Simulation summary

When rhombohedral Co₃Mn₁₀N₁₃ (R3m, #160) is calculated with r2SCAN, the shear modulus is 102 GPa and the Young's modulus is 263 GPa.
When orthorhombic BeCo₂O₄ (Imma, #74) is calculated with r2SCAN, the shear modulus is 142 GPa and the Young's modulus is 355 GPa.
We ran r2SCAN on CoNi3P8 (R-3) and found that its shear modulus is 87 GPa and its Young's modulus is 220 GPa.
We ran r2SCAN+rVV10 on tetragonal InSn₂Br₅ (I4/mcm, #140) and found that its shear modulus is 11 GPa and its Young's modulus is 26 GPa.